First-principles data

| Formula | Case | Method | Result |
|---|---|---|---|
| [VO2(O2)(OH)]²⁻ in aqueous solution | roughly trigonal bipyramidal, singlet, ligand bound by 2 O; ligand, in any protonation state: peroxide | ωB97M-V/SMD//B3LYP-D4 with no outer waters | HOMO eigenvalue -8.620 eV; ε_LUMO (orbital may be diffuse) 1.070 eV; ΔG_solv (implicit solvent) -940.0 kJ/mol; total dipole moment (COM origin) 2.99 D |
| C3H5NO3(2−) (solvent: water) | singlet; ligand, in any protonation state: L-serinate | ωB97M-V/SMD//B3LYP-D4 with no outer waters | HOMO eigenvalue -7.939 eV; ε_LUMO (orbital may be diffuse) 1.280 eV; ΔG_solv (implicit solvent) -908.3 kJ/mol; total dipole moment (COM origin) 3.19 D |
| neutral complex [Ba(OH)2(H2O)5] in water | distorted capped trigonal prismatic, singlet | ωB97M-V/SMD//B3LYP-D4 with no outer waters | HOMO eigenvalue -9.891 eV; ε_LUMO (orbital may be diffuse) 0.359 eV; ΔG_solv (implicit solvent) -173.8 kJ/mol; molecular dipole moment 13.28 D |
| aqueous [Ag(NH3)3]⁺ ion | distorted T-shaped, singlet | ωB97M-V/SMD//B3LYP-D4 with no outer waters | HOMO eigenvalue -8.974 eV; ε_LUMO (orbital may be diffuse) 0.741 eV; ΔG_solv (implicit solvent) -214.6 kJ/mol; total dipole moment (COM origin) 1.23 D |
| aqueous [Ag(C2H8N2)(H2O)2]⁺ ion | roughly tetrahedral, singlet, ligand bound by 2 amine N; ligand, in any protonation state: ethylenediamine | ωB97M-V/SMD//B3LYP-D4 with no outer waters | HOMO eigenvalue -8.840 eV; ε_LUMO (orbital may be diffuse) 0.465 eV; ΔG_solv (implicit solvent) -244.3 kJ/mol; total dipole moment (COM origin) 2.27 D |
| [In(C2H3N3)(OH)(H2O)4]²⁺(aq) | octahedral, singlet, ligand bound by 1 ring N, protonated at ring N; ligand, in any protonation state: 1,2,3-triazole | ωB97M-V/SMD//B3LYP-D4 with no outer waters | HOMO eigenvalue -10.559 eV; ε_LUMO (orbital may be diffuse) 0.041 eV; ΔG_solv (implicit solvent) -883.1 kJ/mol; total dipole moment (COM origin) 7.91 D |
| neutral complex [MnO3(OH)] in water | tetrahedral, singlet | ωB97M-V/SMD//B3LYP-D4 with no outer waters | HOMO eigenvalue -11.820 eV; ε_LUMO (orbital may be diffuse) -2.801 eV; ΔG_solv (implicit solvent) -30.7 kJ/mol; molecular dipole moment 2.71 D |
| [SiO(H2SiO4)(OH)2]²⁻ in aqueous solution | tetrahedral, singlet, ligand bound by 1 O, protonated at O ×2; ligand, in any protonation state: silicate | ωB97M-V/SMD//B3LYP-D4 with no outer waters | HOMO eigenvalue -9.464 eV; ε_LUMO (orbital may be diffuse) 0.753 eV; ΔG_solv (implicit solvent) -902.9 kJ/mol; total dipole moment (COM origin) 9.31 D |
| [Co(C3H4N2)(H2O)5]3+ (solvent: water) | octahedral, singlet, ligand bound by 1 ring N, protonated at ring N; ligand, in any protonation state: pyrazole | ωB97M-V/SMD//B3LYP-D4 with no outer waters | HOMO eigenvalue -10.280 eV; ε_LUMO (orbital may be diffuse) -1.488 eV; ΔG_solv (implicit solvent) -1888.3 kJ/mol; total dipole moment (COM origin) 13.30 D |
| C4H7NO4 in an aqueous medium | singlet, protonated at amine N and carboxyl O; ligand, in any protonation state: iminodiacetate | ωB97M-V/SMD//B3LYP-D4 with no outer waters | HOMO eigenvalue -10.033 eV; ε_LUMO (orbital may be diffuse) 0.882 eV; ΔG_solv (implicit solvent) -180.3 kJ/mol; molecular dipole moment 14.89 D |
| aqueous [Si(C2H5O2)(OH)3] | tetrahedral, singlet, ligand bound by 1 alcohol O, protonated at alcohol O; ligand, in any protonation state: ethylene glycol | ωB97M-V/SMD//B3LYP-D4 with no outer waters | HOMO eigenvalue -10.621 eV; ε_LUMO (orbital may be diffuse) 0.724 eV; ΔG_solv (implicit solvent) -76.8 kJ/mol; molecular dipole moment 3.72 D |
| [Ru(C2H4NO2)(H2O)4]²⁺(aq) | octahedral, doublet, ligand bound by 1 O on N and 1 carbonyl O, protonated at amide N; ligand, in any protonation state: acetohydroxamate | ωB97M-V/SMD//B3LYP-D4 with no outer waters | HOMO eigenvalue -9.401 eV; ε_LUMO (orbital may be diffuse) -1.149 eV; ΔG_solv (implicit solvent) -872.2 kJ/mol; total dipole moment (COM origin) 6.04 D |
| aqueous [Ru(C2H3N3)(H2O)5]³⁺ | octahedral, doublet, ligand bound by 1 ring N, protonated at ring N; ligand, in any protonation state: 1,2,3-triazole | ωB97M-V/SMD//B3LYP-D4 with no outer waters | HOMO eigenvalue -10.687 eV; ε_LUMO (orbital may be diffuse) -2.020 eV; ΔG_solv (implicit solvent) -1803.8 kJ/mol; total dipole moment (COM origin) 7.48 D |
| aqueous [MnCl(OH)(H2O)4]⁺ | octahedral, quintet | ωB97M-V/SMD//B3LYP-D4 with no outer waters | HOMO eigenvalue -10.579 eV; ε_LUMO (orbital may be diffuse) -1.541 eV; ΔG_solv (implicit solvent) -345.0 kJ/mol; total dipole moment (COM origin) 8.73 D |
| neutral complex [Ti(C2H5O2)(OH)3] in water | distorted trigonal bipyramidal, singlet, ligand bound by 1 alcohol O and 1 alcohol OH, protonated at coordinated alcohol O; ligand, in any protonation state: ethylene glycol | ωB97M-V/SMD//B3LYP-D4 with no outer waters | HOMO eigenvalue -10.414 eV; ε_LUMO (orbital may be diffuse) 0.701 eV; ΔG_solv (implicit solvent) -105.3 kJ/mol; molecular dipole moment 9.66 D |
| aqueous S2O3²⁻ | singlet; ligand, in any protonation state: thiosulfate | ωB97M-V/SMD//B3LYP-D4 with no outer waters | HOMO eigenvalue -7.742 eV; ε_LUMO (orbital may be diffuse) 0.965 eV; ΔG_solv (implicit solvent) -891.0 kJ/mol; total dipole moment (COM origin) 1.03 D |
| [Ga(NH3)4(H2O)2]3+ (solvent: water) | octahedral, singlet | ωB97M-V/SMD//B3LYP-D4 with no outer waters | HOMO eigenvalue -12.069 eV; ε_LUMO (orbital may be diffuse) 0.204 eV; ΔG_solv (implicit solvent) -1860.0 kJ/mol; total dipole moment (COM origin) 0.04 D |
| [Hf(C2O4)(OH)4]²⁻ in aqueous solution | distorted octahedral, singlet, ligand bound by 2 carboxyl O; ligand, in any protonation state: oxalate | ωB97M-V/SMD//B3LYP-D4 with no outer waters | HOMO eigenvalue -9.719 eV; ε_LUMO (orbital may be diffuse) 0.891 eV; ΔG_solv (implicit solvent) -803.5 kJ/mol; total dipole moment (COM origin) 7.34 D |
| aqueous [TiF3(OH)2]⁻ | trigonal bipyramidal, singlet | ωB97M-V/SMD//B3LYP-D4 with no outer waters | HOMO eigenvalue -11.092 eV; ε_LUMO (orbital may be diffuse) 0.707 eV; ΔG_solv (implicit solvent) -252.1 kJ/mol; total dipole moment (COM origin) 4.01 D |
| [MoO(OH)5]²⁻ in aqueous solution | distorted octahedral, doublet | ωB97M-V/SMD//B3LYP-D4 with no outer waters | HOMO eigenvalue -7.834 eV; ε_LUMO (orbital may be diffuse) 0.939 eV; ΔG_solv (implicit solvent) -931.7 kJ/mol; total dipole moment (COM origin) 4.07 D |
| C6H19N4⁺ dissolved in water | singlet, protonated at amine N; ligand, in any protonation state: triethylenetetramine | ωB97M-V/SMD//B3LYP-D4 with no outer waters | HOMO eigenvalue -8.883 eV; ε_LUMO (orbital may be diffuse) 1.202 eV; ΔG_solv (implicit solvent) -255.4 kJ/mol; total dipole moment (COM origin) 3.25 D |
| aqueous [SnCl2(H2O)4]²⁺ | octahedral, singlet | ωB97M-V/SMD//B3LYP-D4 with no outer waters | HOMO eigenvalue -11.581 eV; ε_LUMO (orbital may be diffuse) -1.112 eV; ΔG_solv (implicit solvent) -1057.0 kJ/mol; total dipole moment (COM origin) 18.93 D |
| [Ga(H3SiO4)(H2O)5]²⁺(aq) | octahedral, singlet, ligand bound by 1 O, protonated at O ×3; ligand, in any protonation state: silicate | ωB97M-V/SMD//B3LYP-D4 with no outer waters | HOMO eigenvalue -11.667 eV; ε_LUMO (orbital may be diffuse) 0.185 eV; ΔG_solv (implicit solvent) -963.3 kJ/mol; total dipole moment (COM origin) 16.50 D |
| MoO2F4³⁻ ion in water solution | distorted octahedral, doublet | ωB97M-V/SMD//B3LYP-D4 with no outer waters | HOMO eigenvalue -6.597 eV; ε_LUMO (orbital may be diffuse) 1.148 eV; ΔG_solv (implicit solvent) -1918.1 kJ/mol; total dipole moment (COM origin) 0.53 D |